NiCoAl (F-43m, cubic), -2.25% biaxial strain in the (001) plane, other dimensions held / vdW-DF-C09 / total magnetic moment per atom: 0.3 μB/atom
HfVSe4 (Pc, monoclinic) / LDA / total magnetic moment per atom: 0.2 μB/atom
Zr9Cr3ReC (P63/mmc, hexagonal) / PBE / total magnetic moment per atom: 0.0 μB/atom
VNbO4 (Pmma, orthorhombic) / HSE06 / total magnetic moment per atom: 0.3 μB/atom
Mn3Pt (P-4m2), -2.25% biaxial strain in the (001) plane / r²SCAN / total magnetic moment per atom: 0.0 μB/atom
VSn2S6, 2D slab / LDA / total magnetic moment per atom: 0.1 μB/atom
SrRuNO2 (P4/mmm, tetragonal) / AM05 / total magnetic moment per atom: 0.0 μB/atom
VSSe (P-6m2, hexagonal), -1% biaxial strain in the (0001) plane / LDA / total magnetic moment per atom: 0.1 μB/atom
NiClI (R3m, rhombohedral) / LDA / total magnetic moment per atom: 0.6 μB/atom
Fe3In2 (R-3m), +1% biaxial strain in the (0001) plane, other dimensions held / PBEsol / total magnetic moment per atom: 1.2 μB/atom
Ni4PbMn3O12 (Im-3, cubic) / r²SCAN / total magnetic moment per atom: 0.8 μB/atom
NbMnSi (P-62m), -3% biaxial strain in the (0001) plane / PBEsol / total magnetic moment per atom: 0.3 μB/atom
HgMnSSe (Cm, monoclinic), +3% biaxial strain in the (001) plane / PBEsol / total magnetic moment per atom: 0.0 μB/atom
NbZrCrN3 (I4mm, tetragonal) / AM05 (remark: not the ground state) / total magnetic moment per atom: 0.4 μB/atom
CoNiCu (C2) / PBEsol / total magnetic moment per atom: 0.7 μB/atom
Ag4FeO3 (Cc, monoclinic) / PBE+U / total magnetic moment per atom: 0.0 μB/atom
Heusler MnNi2Ge (Fm-3m), at 10 GPa / PBE / total magnetic moment per atom: 0.9 μB/atom
bcc Fe (Im-3m), started as bcc / LDA / total magnetic moment per atom: 2.2 μB/atom [expt.: saturation moment per atom 2.2 μB (bcc)]
FeNiB (Fmmm, orthorhombic), -3% biaxial strain in the (010) plane, other dimensions held / WC / total magnetic moment per atom: 0.5 μB/atom
BaMnSb2 (I-4m2, tetragonal), at 8 GPa / PBEsol / total magnetic moment per atom: 0.0 μB/atom
BaMnPd2 (P4/mmm) / PBEsol / total magnetic moment per atom: 1.1 μB/atom
GdAg3Ga6Al (R-3c, rhombohedral) / PBE+U / total magnetic moment per atom: 0.0 μB/atom
MnFe2Pd4Pt5 (Pmm2, orthorhombic) / PBEsol / total magnetic moment per atom: 1.1 μB/atom
HfTi2VO8 (Pmmm, orthorhombic) / PBEsol / total magnetic moment per atom: 0.1 μB/atom
Fe3Li3Se4 (Cm) / PBE (remark: not the ground state) / total magnetic moment per atom: 1.1 μB/atom
Cs2TlFeF6 (Fm-3m, cubic) / PBEsol / total magnetic moment per atom: 0.5 μB/atom
CuHgCl4 (P-4m2, tetragonal) / r²SCAN / total magnetic moment per atom: 0.2 μB/atom
Zr6MnTe2 (P-62m, hexagonal) / r²SCAN / total magnetic moment per atom: 0.2 μB/atom
Fe13Mn3 (P4/mmm, tetragonal) / PBE / total magnetic moment per atom: 1.9 μB/atom
LuLaRu6Sn4 (P6/mmm, hexagonal), at 3 GPa / LDA / total magnetic moment per atom: 0.0 μB/atom
Cu5CoSbO6 (Cc, monoclinic) / PBE+U / total magnetic moment per atom: 0.2 μB/atom
Li2Fe2SeO6 (C2/m, monoclinic) / PBE+U / total magnetic moment per atom: 0.0 μB/atom